First-principles data

[r2SCAN] HfSiO4 (I41/amd): r2SCAN-BTE phonon thermal conductivity at 300 K, maximised over all directions = 22.27 W m-1 K-1
[r2SCAN+rVV10] ordered In0.25Al0.75As (R3m), temperature: 300: r2SCAN-BTE phonon thermal conductivity at 300 K, maximised over all directions = 32.69 W m-1 K-1, Tr(κL)/3 of the isotopically pure material at 300 K (BTE, r2SCAN functional) = 26.51 W m-1 K-1, four-phonon scattering fraction for heat-carrying modes at 300 K from the Boltzmann transport equation with r2SCAN = 15.3 %, mean free path above which phonons carry half of the heat at 300 K (Boltzmann transport, r²SCAN) = 136.2 nm, phononic thermal conductivity κph parallel to the crystallographic a axis at 300 K from the BTE at the r2SCAN level = 32.69 W m-1 K-1, lattice contribution to the thermal conductivity along b at 300 K (Boltzmann transport, r2SCAN meta-GGA) = 32.69 W m-1 K-1
[r2SCAN+rVV10] chalcopyrite AgGaTe2, temperature: 300: r2SCAN-BTE phonon thermal conductivity at 300 K, maximised over all directions = 1.56 W m-1 K-1, Tr(κL)/3 of the isotopically pure material at 300 K (BTE, r2SCAN functional) = 1.55 W m-1 K-1, four-phonon scattering fraction for heat-carrying modes at 300 K from the Boltzmann transport equation with r2SCAN = 27.1 %, mean free path above which phonons carry half of the heat at 300 K (Boltzmann transport, r²SCAN) = 38.3 nm, phononic thermal conductivity κph parallel to the crystallographic a axis at 300 K from the BTE at the r2SCAN level = 1.56 W m-1 K-1, lattice contribution to the thermal conductivity along b at 300 K (Boltzmann transport, r2SCAN meta-GGA) = 1.56 W m-1 K-1; vs lab value: thermal conductivity 1 W/(m K) (chalcopyrite, 300 K)
[r2SCAN] MgTiNi2Bi2 (I-42d), temperature: 300: r2SCAN-BTE phonon thermal conductivity at 300 K, maximised over all directions = 6.98 W m-1 K-1, Tr(κL)/3 of the isotopically pure material at 300 K (BTE, r2SCAN functional) = 6.90 W m-1 K-1, four-phonon scattering fraction for heat-carrying modes at 300 K from the Boltzmann transport equation with r2SCAN = 5.0 %, mean free path above which phonons carry half of the heat at 300 K (Boltzmann transport, r²SCAN) = 61.7 nm, phononic thermal conductivity κph parallel to the crystallographic a axis at 300 K from the BTE at the r2SCAN level = 6.98 W m-1 K-1, lattice contribution to the thermal conductivity along b at 300 K (Boltzmann transport, r2SCAN meta-GGA) = 6.98 W m-1 K-1
[r2SCAN] Li2BeGeS4 (Pna21): r2SCAN-BTE phonon thermal conductivity at 300 K, maximised over all directions = 12.60 W m-1 K-1
[r2SCAN+rVV10] Y2O2Se (P-3m1), temperature: 300: r2SCAN-BTE phonon thermal conductivity at 300 K, maximised over all directions = 17.30 W m-1 K-1, Tr(κL)/3 of the isotopically pure material at 300 K (BTE, r2SCAN functional) = 17.33 W m-1 K-1, four-phonon scattering fraction for heat-carrying modes at 300 K from the Boltzmann transport equation with r2SCAN = 4.6 %, mean free path above which phonons carry half of the heat at 300 K (Boltzmann transport, r²SCAN) = 41.1 nm, phononic thermal conductivity κph parallel to the crystallographic a axis at 300 K from the BTE at the r2SCAN level = 17.30 W m-1 K-1, lattice contribution to the thermal conductivity along b at 300 K (Boltzmann transport, r2SCAN meta-GGA) = 17.30 W m-1 K-1
[r2SCAN+rVV10] Te8S (C2), temperature: 300: r2SCAN-BTE phonon thermal conductivity at 300 K, maximised over all directions = 1.47 W m-1 K-1, Tr(κL)/3 of the isotopically pure material at 300 K (BTE, r2SCAN functional) = 1.10 W m-1 K-1, four-phonon scattering fraction for heat-carrying modes at 300 K from the Boltzmann transport equation with r2SCAN = 7.7 %, mean free path above which phonons carry half of the heat at 300 K (Boltzmann transport, r²SCAN) = 20.0 nm, phononic thermal conductivity κph parallel to the crystallographic a axis at 300 K from the BTE at the r2SCAN level = 0.99 W m-1 K-1, lattice contribution to the thermal conductivity along b at 300 K (Boltzmann transport, r2SCAN meta-GGA) = 0.83 W m-1 K-1
[r2SCAN] BaGeSi (Pmn2_1), temperature: 300: r2SCAN-BTE phonon thermal conductivity at 300 K, maximised over all directions = 1.21 W m-1 K-1, Tr(κL)/3 of the isotopically pure material at 300 K (BTE, r2SCAN functional) = 1.10 W m-1 K-1, four-phonon scattering fraction for heat-carrying modes at 300 K from the Boltzmann transport equation with r2SCAN = 6.1 %, mean free path above which phonons carry half of the heat at 300 K (Boltzmann transport, r²SCAN) = 29.0 nm, phononic thermal conductivity κph parallel to the crystallographic a axis at 300 K from the BTE at the r2SCAN level = 1.21 W m-1 K-1, lattice contribution to the thermal conductivity along b at 300 K (Boltzmann transport, r2SCAN meta-GGA) = 0.94 W m-1 K-1
[r2SCAN] Fe2Ga3N5 (Imm2), temperature: 300 (remark: without scattering by spins): r2SCAN-BTE phonon thermal conductivity at 300 K, maximised over all directions = 121.75 W m-1 K-1, Tr(κL)/3 of the isotopically pure material at 300 K (BTE, r2SCAN functional) = 109.85 W m-1 K-1, phononic thermal conductivity κph parallel to the crystallographic a axis at 300 K from the BTE at the r2SCAN level = 121.75 W m-1 K-1, lattice contribution to the thermal conductivity along b at 300 K (Boltzmann transport, r2SCAN meta-GGA) = 77.98 W m-1 K-1, lattice thermal conductivity along [001] at 300 K obtained by solving the BTE with r2SCAN force constants = 104.24 W m-1 K-1
[r2SCAN] normal spinel MgAl2O4, temperature: 300: r2SCAN-BTE phonon thermal conductivity at 300 K, maximised over all directions = 35.79 W m-1 K-1, Tr(κL)/3 of the isotopically pure material at 300 K (BTE, r2SCAN functional) = 36.24 W m-1 K-1, four-phonon scattering fraction for heat-carrying modes at 300 K from the Boltzmann transport equation with r2SCAN = 2.7 %, mean free path above which phonons carry half of the heat at 300 K (Boltzmann transport, r²SCAN) = 87.1 nm, phononic thermal conductivity κph parallel to the crystallographic a axis at 300 K from the BTE at the r2SCAN level = 35.79 W m-1 K-1, lattice contribution to the thermal conductivity along b at 300 K (Boltzmann transport, r2SCAN meta-GGA) = 35.79 W m-1 K-1; vs lab value: thermal conductivity 15.1 W/(m K) (spinel, ceramic)
[r2SCAN] B2OS2 (Cmc2_1), temperature: 300, grain: 20: r2SCAN-BTE phonon thermal conductivity at 300 K, maximised over all directions = 37.37 W m-1 K-1, Tr(κL)/3 of the isotopically pure material at 300 K (BTE, r2SCAN functional) = 35.49 W m-1 K-1, four-phonon scattering fraction for heat-carrying modes at 300 K from the Boltzmann transport equation with r2SCAN = 1.8 %, mean free path above which phonons carry half of the heat at 300 K (Boltzmann transport, r²SCAN) = 88.3 nm, phononic thermal conductivity κph parallel to the crystallographic a axis at 300 K from the BTE at the r2SCAN level = 37.37 W m-1 K-1, lattice contribution to the thermal conductivity along b at 300 K (Boltzmann transport, r2SCAN meta-GGA) = 30.96 W m-1 K-1
[r2SCAN] Pb4TiSn2TeO13 (P21), temperature: 300: r2SCAN-BTE phonon thermal conductivity at 300 K, maximised over all directions = 0.97 W m-1 K-1, Tr(κL)/3 of the isotopically pure material at 300 K (BTE, r2SCAN functional) = 0.88 W m-1 K-1, four-phonon scattering fraction for heat-carrying modes at 300 K from the Boltzmann transport equation with r2SCAN = 17.8 %, mean free path above which phonons carry half of the heat at 300 K (Boltzmann transport, r²SCAN) = 0.9 nm, phononic thermal conductivity κph parallel to the crystallographic a axis at 300 K from the BTE at the r2SCAN level = 0.79 W m-1 K-1, lattice contribution to the thermal conductivity along b at 300 K (Boltzmann transport, r2SCAN meta-GGA) = 0.90 W m-1 K-1
[r2SCAN] LuCu2ScS4 (P3m1), temperature: 300: r2SCAN-BTE phonon thermal conductivity at 300 K, maximised over all directions = 4.97 W m-1 K-1, Tr(κL)/3 of the isotopically pure material at 300 K (BTE, r2SCAN functional) = 4.29 W m-1 K-1, four-phonon scattering fraction for heat-carrying modes at 300 K from the Boltzmann transport equation with r2SCAN = 11.8 %, mean free path above which phonons carry half of the heat at 300 K (Boltzmann transport, r²SCAN) = 72.9 nm, phononic thermal conductivity κph parallel to the crystallographic a axis at 300 K from the BTE at the r2SCAN level = 4.97 W m-1 K-1, lattice contribution to the thermal conductivity along b at 300 K (Boltzmann transport, r2SCAN meta-GGA) = 4.97 W m-1 K-1
[r2SCAN+rVV10] ordered W0.875Mo0.125Te2 (P-6m2), temperature: 300: r2SCAN-BTE phonon thermal conductivity at 300 K, maximised over all directions = 23.54 W m-1 K-1, Tr(κL)/3 of the isotopically pure material at 300 K (BTE, r2SCAN functional) = 16.93 W m-1 K-1, four-phonon scattering fraction for heat-carrying modes at 300 K from the Boltzmann transport equation with r2SCAN = 3.6 %, mean free path above which phonons carry half of the heat at 300 K (Boltzmann transport, r²SCAN) = 183.5 nm, phononic thermal conductivity κph parallel to the crystallographic a axis at 300 K from the BTE at the r2SCAN level = 23.54 W m-1 K-1, lattice contribution to the thermal conductivity along b at 300 K (Boltzmann transport, r2SCAN meta-GGA) = 23.54 W m-1 K-1
[r2SCAN+rVV10] KGaGeAs2 (R3m), temperature: 300: r2SCAN-BTE phonon thermal conductivity at 300 K, maximised over all directions = 7.75 W m-1 K-1, Tr(κL)/3 of the isotopically pure material at 300 K (BTE, r2SCAN functional) = 6.49 W m-1 K-1, four-phonon scattering fraction for heat-carrying modes at 300 K from the Boltzmann transport equation with r2SCAN = 11.3 %, mean free path above which phonons carry half of the heat at 300 K (Boltzmann transport, r²SCAN) = 23.3 nm, phononic thermal conductivity κph parallel to the crystallographic a axis at 300 K from the BTE at the r2SCAN level = 7.75 W m-1 K-1, lattice contribution to the thermal conductivity along b at 300 K (Boltzmann transport, r2SCAN meta-GGA) = 7.75 W m-1 K-1
[r2SCAN] BaYbHf2O6 (Pmn21), temperature: 300: r2SCAN-BTE phonon thermal conductivity at 300 K, maximised over all directions = 4.00 W m-1 K-1, Tr(κL)/3 of the isotopically pure material at 300 K (BTE, r2SCAN functional) = 3.83 W m-1 K-1, four-phonon scattering fraction for heat-carrying modes at 300 K from the Boltzmann transport equation with r2SCAN = 5.8 %, mean free path above which phonons carry half of the heat at 300 K (Boltzmann transport, r²SCAN) = 37.0 nm, phononic thermal conductivity κph parallel to the crystallographic a axis at 300 K from the BTE at the r2SCAN level = 4.00 W m-1 K-1, lattice contribution to the thermal conductivity along b at 300 K (Boltzmann transport, r2SCAN meta-GGA) = 3.79 W m-1 K-1
[r2SCAN] CuAl3Sb2Te2 (P-4m2): r2SCAN-BTE phonon thermal conductivity at 300 K, maximised over all directions = 16.07 W m-1 K-1
[r2SCAN+rVV10] In2GaAlSiTe4 (P1), temperature: 300: r2SCAN-BTE phonon thermal conductivity at 300 K, maximised over all directions = 4.93 W m-1 K-1, Tr(κL)/3 of the isotopically pure material at 300 K (BTE, r2SCAN functional) = 4.48 W m-1 K-1, four-phonon scattering fraction for heat-carrying modes at 300 K from the Boltzmann transport equation with r2SCAN = 8.4 %, mean free path above which phonons carry half of the heat at 300 K (Boltzmann transport, r²SCAN) = 111.5 nm, phononic thermal conductivity κph parallel to the crystallographic a axis at 300 K from the BTE at the r2SCAN level = 4.27 W m-1 K-1, lattice contribution to the thermal conductivity along b at 300 K (Boltzmann transport, r2SCAN meta-GGA) = 4.20 W m-1 K-1
[r2SCAN+rVV10] Re4PS8Br2 (P-1), temperature: 300: r2SCAN-BTE phonon thermal conductivity at 300 K, maximised over all directions = 7.98 W m-1 K-1, Tr(κL)/3 of the isotopically pure material at 300 K (BTE, r2SCAN functional) = 4.93 W m-1 K-1, four-phonon scattering fraction for heat-carrying modes at 300 K from the Boltzmann transport equation with r2SCAN = 12.0 %, mean free path above which phonons carry half of the heat at 300 K (Boltzmann transport, r²SCAN) = 26.3 nm
[r2SCAN] SmLuO2(O2) (Cm), temperature: 300: r2SCAN-BTE phonon thermal conductivity at 300 K, maximised over all directions = 14.88 W m-1 K-1, Tr(κL)/3 of the isotopically pure material at 300 K (BTE, r2SCAN functional) = 13.62 W m-1 K-1, four-phonon scattering fraction for heat-carrying modes at 300 K from the Boltzmann transport equation with r2SCAN = 4.1 %, mean free path above which phonons carry half of the heat at 300 K (Boltzmann transport, r²SCAN) = 44.8 nm, phononic thermal conductivity κph parallel to the crystallographic a axis at 300 K from the BTE at the r2SCAN level = 14.64 W m-1 K-1, lattice contribution to the thermal conductivity along b at 300 K (Boltzmann transport, r2SCAN meta-GGA) = 13.71 W m-1 K-1
[r2SCAN] Ba6HfO8 (Fm-3m), temperature: 300: r2SCAN-BTE phonon thermal conductivity at 300 K, maximised over all directions = 1.84 W m-1 K-1, Tr(κL)/3 of the isotopically pure material at 300 K (BTE, r2SCAN functional) = 1.84 W m-1 K-1, four-phonon scattering fraction for heat-carrying modes at 300 K from the Boltzmann transport equation with r2SCAN = 11.9 %, mean free path above which phonons carry half of the heat at 300 K (Boltzmann transport, r²SCAN) = 6.5 nm, phononic thermal conductivity κph parallel to the crystallographic a axis at 300 K from the BTE at the r2SCAN level = 1.84 W m-1 K-1, lattice contribution to the thermal conductivity along b at 300 K (Boltzmann transport, r2SCAN meta-GGA) = 1.84 W m-1 K-1
[r2SCAN+rVV10] MgSb2Te4 (R-3m), temperature: 300: r2SCAN-BTE phonon thermal conductivity at 300 K, maximised over all directions = 2.07 W m-1 K-1, four-phonon scattering fraction for heat-carrying modes at 300 K from the Boltzmann transport equation with r2SCAN = 8.2 %, mean free path above which phonons carry half of the heat at 300 K (Boltzmann transport, r²SCAN) = 17.7 nm, phononic thermal conductivity κph parallel to the crystallographic a axis at 300 K from the BTE at the r2SCAN level = 2.07 W m-1 K-1, lattice contribution to the thermal conductivity along b at 300 K (Boltzmann transport, r2SCAN meta-GGA) = 2.07 W m-1 K-1, lattice thermal conductivity along [001] at 300 K obtained by solving the BTE with r2SCAN force constants = 0.62 W m-1 K-1
[r2SCAN] HfNb3O6 (R-3), temperature: 300, grain: 50: r2SCAN-BTE phonon thermal conductivity at 300 K, maximised over all directions = 14.72 W m-1 K-1, Tr(κL)/3 of the isotopically pure material at 300 K (BTE, r2SCAN functional) = 13.38 W m-1 K-1, four-phonon scattering fraction for heat-carrying modes at 300 K from the Boltzmann transport equation with r2SCAN = 2.3 %, mean free path above which phonons carry half of the heat at 300 K (Boltzmann transport, r²SCAN) = 138.8 nm, phononic thermal conductivity κph parallel to the crystallographic a axis at 300 K from the BTE at the r2SCAN level = 12.68 W m-1 K-1, lattice contribution to the thermal conductivity along b at 300 K (Boltzmann transport, r2SCAN meta-GGA) = 12.68 W m-1 K-1
[r2SCAN] Mg2InSbN4 (I-42m), temperature: 300: r2SCAN-BTE phonon thermal conductivity at 300 K, maximised over all directions = 66.44 W m-1 K-1, Tr(κL)/3 of the isotopically pure material at 300 K (BTE, r2SCAN functional) = 62.12 W m-1 K-1, four-phonon scattering fraction for heat-carrying modes at 300 K from the Boltzmann transport equation with r2SCAN = 3.9 %, mean free path above which phonons carry half of the heat at 300 K (Boltzmann transport, r²SCAN) = 257.9 nm, phononic thermal conductivity κph parallel to the crystallographic a axis at 300 K from the BTE at the r2SCAN level = 66.44 W m-1 K-1, lattice contribution to the thermal conductivity along b at 300 K (Boltzmann transport, r2SCAN meta-GGA) = 66.44 W m-1 K-1